DFT (PBEsol) run on Al5N2P2Sb (space group R3m), under uniaxial strain of +2.25% in the [11-20] direction, other dimensions fixed (remark: doubtful) finished: N(E) within ~0.2 eV of EF = 0.209 states/eV per atom
hybrid DFT (HSE06) run on TiCuGeSi (space group P4/nmm) finished: lowest optical phonon frequency at Γ (imaginary shown as negative) = 100.7 cm^-1